When Na2CdPbO4 (I-4m2) (at 3 GPa) is calculated with PBEsol, the elastic stiffness c33 is 128.9 GPa and the elastic stiffness c44 is 51.91 GPa. When WReS$_2$Se$_2$ (P-6m2, No. 187) is calculated with optB88-vdW, the elastic stiffness c33 is 50.36 GPa, the elastic stiffness c44 is 11.96 GPa and the Voigt-Reuss-Hill Poisson ratio ν$_{VRH}$ is 0.243. We ran PBEsol on Zn$_6$S$_5$Se (P-4m2, No. 115) and found that its elastic stiffness c33 is 103.3 GPa, its elastic stiffness c44 is 46.39 GPa, its Voigt-Reuss-Hill Poisson ratio ν$_{VRH}$ is 0.308, its longitudinal wave velocity of the polycrystalline aggregate is 5.228 km/s, its transverse wave speed c$_T$ in a polycrystalline solid is 2.752 km/s and its θ$_D$^el is 339.2 K. When cristobalite-type BPO$_4$ (I-4, No. 82) is calculated with r2SCAN, the elastic stiffness c33 is 177.7 GPa, the elastic stiffness c44 is 70.42 GPa, the Voigt-Reuss-Hill Poisson ratio ν$_{VRH}$ is 0.118, the longitudinal wave velocity of the polycrystalline aggregate is 7.384 km/s, the transverse wave speed c$_T$ in a polycrystalline solid is 4.859 km/s and the θ$_D$^el is 723.2 K.